Computed values

* FePt$_{3}$ (P4/mmm), manganese dopant on an iron site, 1/8 substitution: r2SCAN lattice parameter a 3.906 Å, c-axis length 3.851 Å, mean dopant-site bond length (CN = 12) 2.766 Å, lattice volume change on a per-atom basis 0.256 %
* S$_{4}$SnTi (I$\bar{4}$): r2SCAN lattice parameter a 5.632 Å, c-axis length 10.16 Å
* wurtzite zinc telluride (P6$_{3}$mc): r2SCAN lattice parameter a 4.313 Å, c-axis length 7.099 Å; vs experiment: a = 4.31, c = 7.09 Å (hexagonal high-temperature form, high-temperature form, above 430 C)
* Ni$_{4}$Si (I4/m): r2SCAN lattice parameter a 5.424 Å, c-axis length 3.543 Å, calculated density 8.375 g cm⁻³, nearest-neighbor distance averaged over all atoms 2.410 Å, minimum atomic pair distance r$_{min}$ 2.410 Å
* As$_{3}$Ga$_{6}$P$_{2}$Sb (Pmm2): r2SCAN lattice parameter a 4.012 Å, lattice parameter b 12.06 Å, c-axis length 5.652 Å
* Al$_{4}$Ir$_{2}$RhTi (R$\bar{3}$m), germanium dopant on an aluminum site (8-fold site), 1/16 substitution: r2SCAN (remark: not the ground state) lattice parameter a 4.255 Å, c-axis length 21.62 Å, mean dopant-site bond length (CN = 8) 2.583 Å, lattice volume change on a per-atom basis 1.457 %
* In$_{6}$Rh (P4/mmm), zinc dopant on an indium site (site 1 of 3), Zn doping level: 8.33%: r2SCAN (remark: doubtful: the k-mesh, or the interpolation on it, may be too coarse) lattice parameter a 4.576 Å, c-axis length 7.720 Å
* lead diiodide (PbI$_{2}$), 2D form: r2SCAN lattice parameter a 4.626 Å, thickness between the outermost atoms 3.725 Å
* ScNiCu (Cmcm): r2SCAN lattice parameter a 3.936 Å, lattice parameter b 8.755 Å, c-axis length 5.056 Å, calculated density 6.375 g cm⁻³, nearest-neighbor distance averaged over all atoms 2.503 Å, minimum atomic pair distance r$_{min}$ 2.464 Å
* Sc3FeSi3 (C2/m), Co substituting for Fe, 1 in 6: r2SCAN lattice parameter a 9.858 Å, lattice parameter b 3.962 Å, c-axis length 12.77 Å, mean dopant-site bond length (CN = 4) 2.289 Å, lattice volume change on a per-atom basis -0.090 %
* F$_{5}$MnSr (C2/c), sulfur dopant on a fluorine site (site 1 of 3), 1/20 substitution: r2SCAN (remark: not the ground state) lattice parameter a 9.510 Å, lattice parameter b 6.512 Å, c-axis length 8.231 Å, mean dopant-site bond length (CN = 2) 2.358 Å, lattice volume change on a per-atom basis -2.856 %
* pyrite-type GeN$_{2}$, silver dopant on a germanium site, 1/16 substitution: r2SCAN lattice parameter a 4.708 Å, mean dopant-site bond length (CN = 6) 2.128 Å, lattice volume change on a per-atom basis 1.630 %
* CdHgSeTe (P$\bar{4}$m2), sulfur dopant on a tellurium site (next to 4 Hg), 1/8 substitution: r2SCAN lattice parameter a 4.483 Å, c-axis length 12.57 Å, mean dopant-site bond length (CN = 4) 2.598 Å, lattice volume change on a per-atom basis -1.968 %
* Br$_{2}$CrFIn (P4/mmm): r2SCAN lattice parameter a 5.473 Å, c-axis length 3.934 Å
* SrCu2O2 (I41/amd), Fe substituting for Cu, 1 in 12: r2SCAN lattice parameter a 5.481 Å, c-axis length 9.783 Å, mean dopant-site bond length (CN = 2) 1.829 Å, lattice volume change on a per-atom basis 0.680 %
* Ge$_{2}$Ni$_{2}$TiZr (R3m), scandium dopant on a zirconium site, 1/4 substitution: r2SCAN lattice parameter a 4.053 Å, c-axis length 19.97 Å, mean dopant-site bond length (CN = 4) 2.530 Å, lattice volume change on a per-atom basis -0.003 %